Simulation summary

[MS1] tetragonal Ac3O4I (space group P4/mmm), Te at the I position, sublattice concentration 1/4 (remark: doubtful: it includes the strain energy of another functional's geometry): substitution energy = 2.17 eV
[MACE-MPA-0 (machine-learned potential)] monoclinic Hf3Cu2Al7 (space group C2/m), Pd at the Cu position, sublattice concentration 1/6: substitution energy = -1.33 eV
[PET-OMat-S (machine-learned potential)] epsilon-InSe, Ru at the Se position (site 1 of 2), sublattice concentration 1/16 (remark: doubtful: it includes the strain energy of another functional's geometry): substitution energy = 4.30 eV
[HSE06+D3(BJ)] monoclinic TaMoS3Se (space group Cm), I at the S position (site 1 of 3), sublattice concentration 1/18 (remark: doubtful: it includes the strain energy of another functional's geometry): substitution energy = 0.62 eV
[hybrid DFT (HSE06)] tetragonal WO3 (space group P4/ncc), Ti at the W position, sublattice concentration 1/8 (remark: doubtful: it includes the strain energy of another functional's geometry): substitution energy = 2.89 eV
[MACE-MPA-0 (machine-learned potential)] Cu3Au-type Pt3Sn, Pb at the Sn position, sublattice concentration 1/8: substitution energy = 1.22 eV
[SevenNet-l3i5 (machine-learned potential)] CrAuSe4 (space group P2/m), Ta substituting for Cr, 1 in 4: substitution energy = -0.53 eV
[DFT (r2SCAN)] triclinic Sc5GeTe5 (space group P-1), Se at the Te position (site 3 of 3), sublattice concentration 1/15: substitution energy = -0.76 eV
[hybrid DFT (HSE06)] SrPtGa (space group P63/mmc), Hg substituting for Ga, 1 in 8: substitution energy = 0.51 eV
[hybrid DFT (HSE06)] TiAl3-type VPt3, Pd at the Pt position (site 1 of 2), sublattice concentration 1/24: substitution energy = 0.17 eV
[MS1] trigonal HfNb2Mo3N6 (space group P312), W at the Nb position (site 2 of 2), sublattice concentration 1/6 (remark: doubtful: it includes the strain energy of another functional's geometry): substitution energy = 1.86 eV
[hybrid DFT (HSE06)] SrPdAgSi2 (space group I-4m2), Ba substituting for Sr, 1 in 5: substitution energy = 0.41 eV
[MACE-MPA-0 (machine-learned potential)] orthorhombic Ti5Mo3 (space group Pmm2), Mn at the Ti position (site 1 of 4), sublattice concentration 1/20: substitution energy = -0.01 eV
[hybrid DFT (HSE06)] cubic Mn2Co21B6 (space group Fm-3m), Zn at the Co position (3-fold site), sublattice concentration 1/21 (remark: doubtful: it includes the strain energy of another functional's geometry): substitution energy = -0.14 eV
[OFR2] orthorhombic Mg2PdO4 (space group Cmmm), Cu at the Pd position, sublattice concentration 1/4 (remark: doubtful: it includes the strain energy of another functional's geometry): substitution energy = 0.78 eV
[DFT (PBEsol)] CuAu-ordered CuInS2 (space group P-4m2), Te at the In position, sublattice concentration 1/8: substitution energy = 2.87 eV
[DFT (r2SCAN)] orthorhombic NaLi2AsO4 (space group Pmn2_1), N at the O position (site 2 of 3), sublattice concentration 1/16: substitution energy = 5.09 eV
[hybrid DFT (HSE06)] tetragonal Ba2MnWO6 (space group I4/mmm), Ta at the W position, sublattice concentration 1/4 (remark: not the ground state; doubtful: it includes the strain energy of another functional's geometry): substitution energy = -1.45 eV
[r²SCAN+D3(BJ)+SOC] WP2 (space group Cmc21), Zn substituting for W, 1 in 12 (remark: doubtful: it includes the strain energy of another functional's geometry): substitution energy = 2.88 eV
[DFT (LDA)] orthorhombic SnSi4 (space group Imm2), In at the Sn position, sublattice concentration 1/10 (remark: doubtful: it includes the strain energy of another functional's geometry): substitution energy = 0.59 eV
[r²SCAN+rVV10] cinnabar-type HgSe (space group P3221), Ge substituting for Hg, 1 in 12: substitution energy = 0.62 eV
[r²SCAN-L] TiPtCu4 (space group F-43m), Sc substituting for Ti, 1 in 4 (remark: doubtful: it includes the strain energy of another functional's geometry): substitution energy = -0.79 eV
[SCAN+rVV10] rhombohedral Al6C3N2 (space group R-3m), Mn at the Al position (next to 1 C and 3 N), sublattice concentration 1/24 (remark: doubtful: it includes the strain energy of another functional's geometry): substitution energy = 2.21 eV
[hybrid DFT (HSE06)] CaNiO3 (space group R-3c), Na substituting for Ca, 1 in 8 (remark: doubtful: it includes the strain energy of another functional's geometry): substitution energy = 5.84 eV